DFT results

When CsAuCl3 (I-42m) (treated as non-magnetic) is calculated with r²SCAN+rVV10, the ρ_calc is 3.99 g/cc and the cohesive energy is 2.95 eV/atom. We ran DFT-PBE on Zr2Fe3Co (R-3m) and found that its ρ_calc is 8.03 g/cc, its E_hull (compound itself excluded from the hull) is 11 meV per atom, its cohesive energy is 5.65 eV/atom and its DOS(EF) is 0.79 per eV per atom. We ran DFT-r2SCAN on Gd2NiCu (Amm2) and found that its ρ_calc is 8.57 g/cc, its E_hull (compound itself excluded from the hull) is 2 meV per atom, its cohesive energy is 4.39 eV/atom and its DOS(EF) is 0.78 per eV per atom. We ran r²SCAN+U on Na4Co3F12 (P-1) and found that its ρ_calc is 3.59 g/cc and its E_hull (compound itself excluded from the hull) is 14 meV per atom. We ran r²SCAN+U on Rb3CoF6 (rubidium hexafluorocobaltate(III)) (C2/m) (treated as non-magnetic) and found that its ρ_calc is 4.09 g/cc. When Sc5Ir13Pt2 (P4/mmm) is calculated with DFT-r2SCAN, the ρ_calc is 17.09 g/cc, the E_hull (compound itself excluded from the hull) is 7 meV per atom, the cohesive energy is 6.92 eV/atom and the DOS(EF) is 0.99 per eV per atom. When K3Mn2NiP3 (P4/nmm) is calculated with DFT-r2SCAN, the ρ_calc is 3.21 g/cc, the E_hull (compound itself excluded from the hull) is 28 meV per atom, the cohesive energy is 3.26 eV/atom and the DOS(EF) is 0.25 per eV per atom. When zinc blende manganous oxide is calculated with r²SCAN+U, the ρ_calc is 4.46 g/cc. In the lab, MnO (Fm-3m) shows a density of 5.3 g/cm³. We ran DFT-r2SCAN on Ba2NiIrO6 (Fm-3m) and found that its ρ_calc is 7.96 g/cc, its E_hull (compound itself excluded from the hull) is 13 meV per atom and its cohesive energy is 5.21 eV/atom. When GaSi2Se (P-3m1) is calculated with DFT-PBE, the ρ_calc is 3.46 g/cc, the E_hull (compound itself excluded from the hull) is 3 meV per atom and the cohesive energy is 3.88 eV/atom. When NaFe4O2N3 (Cmc21) is calculated with DFT-r2SCAN, the ρ_calc is 4.45 g/cc and the cohesive energy is 4.69 eV/atom. We ran DFT-r2SCAN on TlTiF5 (Imma) and found that its ρ_calc is 5.08 g/cc and its cohesive energy is 4.84 eV/atom.